With rev-vdW-DF2, we obtain for NiO(ads) on Ni(111) a ΔZPE of adsorption of 0.04 eV, a Bader net charge Q_ads of -0.58 e, a change in work function due to adsorption of one adsorbate per 0.85 nm² of -0.35 eV and a highest harmonic vibrational frequency of the adsorbate of 417 cm⁻¹. With rev-vdW-DF2, we obtain for CH3CHO(ads) on Ru(10-15) a ΔZPE of adsorption of 0.01 eV, a Bader net charge Q_ads of -0.42 e, a change in work function due to adsorption of one adsorbate per 1.35 nm² of -0.27 eV and a highest harmonic vibrational frequency of the adsorbate of 3055 cm⁻¹. With rev-vdW-DF2, we obtain for MoO2Br2(ads) on Mo(110) a ΔZPE of adsorption of -0.01 eV, a Bader net charge Q_ads of -2.31 e, a change in work function due to adsorption of one adsorbate per 1.12 nm² of -0.33 eV and a highest harmonic vibrational frequency of the adsorbate of 513 cm⁻¹. Calculations on surface-bound CH2CO on IrSi (011) in the b < a < c axis setting, Si-terminated with rev-vdW-DF2 yield a ΔZPE of adsorption of 0.11 eV, a Bader net charge Q_ads of -1.12 e, a change in work function due to adsorption of one adsorbate per 1.57 nm² of -0.12 eV and a highest harmonic vibrational frequency of the adsorbate of 3049 cm⁻¹.